Computed values

NbO8SiZr2 (Cmmm) / DFT-r2SCAN (remark: doubtful: it includes the strain energy of another functional's geometry) / formation energy -3.12 eV/atom
B2 AgSc (Pm-3m) / PBE+D2 / density of states within about 0.2 eV of the Fermi level 0.859 states/eV per atom / mean Fermi velocity 4.347 10⁵ m/s / shear modulus (Hill average) 33.12 GPa / Young's modulus (Hill average) 87.61 GPa / elastic constant C11 120.8 GPa / elastic constant C12 63.15 GPa
GeMoSi5W2 (Cm) / DFT-PBEsol / volume 13.6 Å³/atom
AlB2-type hafnium diboride, +1.5% strain applied along the [0001] axis / DFT-r2SCAN / density of states within about 0.2 eV of the Fermi level 0.090 states/eV per atom / energy relative to the unstrained cell 2.489 meV/atom / uniaxial stress, positive in tension 6.109 GPa
ordered CdS0.75Se0.25 (P3m1), -0.5% equibiaxial strain in (0001) / DFT-PBE / strain normal to the (0001) plane 0.432 %
O6Si2Sn (C222) / DFT-PBEsol (remark: doubtful) / hole mass (harmonic mean over directions) 2.032 m_e
InN3ScY (Imm2) / DFT-PBE / calculated band gap 1.17 eV
ordered AlAs0.75Sb0.25 (R3m) / DFT-r2SCAN / hole mass (harmonic mean over directions) 0.277 m_e